Within HSE, γ-tellurium(IV) oxide is found to have a static dielectric constant ε_0 of 14.0. Experimentally, TeO2 (paratellurite, P41212) has a static permittivity of 23.44 (single crystal, 300 K). Within r²SCAN, LN-type zinc metatitanate is found to have a static dielectric constant ε_0 of 33.6. Experiment gives ZnTiO3 (R-3) a static permittivity of 19 (ceramic, at 10 GHz). Within r²SCAN+rVV10, K2Mg3Te4 [Cm, no. 8] is found to have a static dielectric constant ε_0 of 9.1. Within HSEsol, CsCuZnTiS4 [P2, no. 3] is found to have a static dielectric constant ε_0 of 6.3.